a hexagonal TaB2(11-20) slab (9.3 Å thin film) was studied in LDA (remark: doubtful: it includes the strain energy of another functional's geometry), where its γ_surf equals 2.97 J/m².